The (11-20) surface of BaThSb2 (space group R-3m) (6.9 Å film) was studied in DFT-PBEsol, where its WF equals 3.47 eV.
the VB₃ (112̄0) surface (space group R3̄m) (d_slab = 7.3 Å) was studied in HSEsol, where its WF equals 4.91 eV.
Within BEEF-vdW, the Ba₇Sr₄Ca (101̄0) surface (space group P3̄m1) (d_slab = 11.7 Å) is found to have a WF of 2.59 eV.
Within DFT-PBEsol, the Sr₄GaBi (010) surface (space group C2/c) (d_slab = 14.7 Å) is found to have a WF of 2.61 eV.
the LiNbIrAl (110) surface (space group F4̄3m) (d_slab = 10.8 Å) was studied in DFT-HSE06 (remark: doubtful), where its WF equals 3.75 eV.
the Sc₄PS₄ (110) surface (space group I4/m) (d_slab = 17.3 Å) was studied in DFT (LDA), where its WF equals 3.98 eV.
Within SCAN+rVV10, the MnIr₃Al₂ (101̄0) surface (space group P3̄m1) (d_slab = 14.7 Å) is found to have a WF of 4.90 eV.
the PtAgCu₅Al (112̄0) surface (space group R3m) (d_slab = 4.2 Å) was studied in DFT-HSE06, where its WF equals 4.50 eV.
Within TASK, the Y₅P₄S (100) surface (space group I4/m) (d_slab = 8.8 Å) is found to have a WF of 2.72 eV.
Within DFT-PBEsol, the Y₄AgAl₃ (110) surface (space group P4/mmm) (d_slab = 7.5 Å) is found to have a WF of 3.63 eV.
The (101) surface of La5Zn4Al (space group P4/mmm) (10.9 Å film) was studied in v2-sregTM, where its WF equals 3.20 eV.
Within DFT-r2SCAN, the HfTi₂Zn₃ (110) surface (space group P4/mmm) (d_slab = 8.9 Å) is found to have a WF of 4.20 eV.
A (11-20) film of RuB (about 7 Å thick) was studied in DFT-PBEsol, where its WF equals 4.43 eV.
the FeB-type zirconium monogermanide (001) surface (d_slab = 10.7 Å) was studied in r2SCAN+SOC, where its WF equals 3.77 eV.
Within DFT-PBEsol, the (11-20) surface of CaIrGaAl (space group R3m) (17.1 Å film) is found to have a WF of 4.09 eV.
the TbGa₂ (112̄0) surface (space group P6/mmm) (d_slab = 4.2 Å) was studied in DFT-PBEsol, where its WF equals 4.04 eV.